DFT results

Task: estimate the MS0 result for a thin film exposing the (001) face of Nb$_{3}$WMo$_{2}$ (about 14 Å thick ({110} on the underlying cubic axes)).
Answer: work function 4.57 eV

Q: What does MGGAC give for the ZrNiGe(10$\bar{1}$0) surface in P6$_{3}$mc (10.6 Å film)?
A: The work function is 4.92 eV.

Task: estimate the HSEsol result for the (101) surface of ScTiP in P4/nmm (13.1 Å film).
Answer: work function 3.10 eV

Task: estimate the DFT-PBEsol result for the (11-20) surface of Ti4SiC2As in P-6m2 (6.2 Å film).
Answer: work function 3.55 eV

Task: estimate the DFT-r2SCAN result for the Fe$_{3}$Pt(100) surface in I4/mmm (5.5 Å film).
Answer: work function 4.46 eV

Q: What does DFT-PBEsol give for the Pd$_{3}$Ag(111) surface in Pm$\bar{3}$m (6.8 Å film)?
A: The work function is 5.26 eV.

Task: estimate the DFT (LDA) result for the Sc$_{4}$FeGa(001) surface in C2/c (10.6 Å film).
Answer: work function 3.33 eV

Task: estimate the WC result for the Co$_{4}$NiCu$_{2}$(11$\bar{2}$0) surface in R3m (4.9 Å film).
Answer: work function 4.25 eV